DFT results

- AgZnGaS3 (I-42d): r²SCAN ρ 4.51 g/cc, decomposition energy (negative if stable) 17 meV atom⁻¹, cohesive energy E_c 3.41 eV per atom
- SrRh6B4 (P6/mmm): r²SCAN ρ 8.03 g/cc, decomposition energy (negative if stable) 57 meV atom⁻¹, cohesive energy E_c 5.83 eV per atom, density of states at the Fermi level 0.28 per eV per atom